TiNa₂O₃(001) slab (C2/c), 10.0 Å film by LAK (remark: doubtful: it includes the strain energy of another functional's geometry) → surface energy γ 1.2 J/m²
Zn₃Rh₄Mg(112̄0) slab (R3̄m), 6.4 Å film by DFT-r2SCAN → surface energy γ 1.8 J/m²
anatase TiO₂(101) slab, 3.5 Å film by r2SCAN+D3(BJ)-ATM → surface energy γ 0.7 J/m² [measured: TiO2 (anatase, I41/amd): mean surface energy 0.7 J/m²]
Al₅Pd₄Mn(110) slab (P4/mmm), 8.5 Å film by DFT-PBEsol → surface energy γ 1.5 J/m²